DFT results

compound  space group  functional  volume [Å³ per atom]
Cu2KP2S6  C2/m  r2SCAN+rVV10  23.6
Gd2H2IBr3  P3m1  r2SCAN+rVV10  23.7
Ti4ZnC2S  P-6m2  r²SCAN  13.1
HfCo2Pd  P4/mmm  r²SCAN  14.0